Calculated properties

compound & space group & functional & remark & result \\
\hline
C6 F2 Li1 Ta6 & Pmma & r2SCAN meta-GGA & - & negative of the reaction energy with solid Cu 0.00 eV per Cu atom; first-step mass gain due to Cu uptake 0.0 % \\
Fm-3m BaS(100) on F-43m InSb(110), fit 2 & - & r²SCAN+rVV10 with HSE06 band edges & - & valence band offset (film relative to the substrate) -1.81 eV; conduction band offset (film relative to the substrate) 1.17 eV \\
TiAl on InAs(110) & - & r²SCAN with HSE06 band edges & this method failed a lab check: a barrier's change between two contacts on one III–V crystal; this method failed a lab check: a barrier's change between two nitrides or other such compounds on Si or Ge & n-type Schottky barrier height -0.463 eV; p-type Schottky barrier height 0.712 eV \\
LiCl (100) (Fm-3m) on MgTe₂ (100) (Pa-3) & - & r²SCAN+rVV10 with HSE06 band edges & - & valence band offset (film relative to the substrate) -2.18 eV; conduction band offset (film relative to the substrate) 3.97 eV \\